{"formula": "Fr6Te2SeS", "sg": "P3", "xc": "HSE06", "formation energy per atom [eV per atom]": -1.03}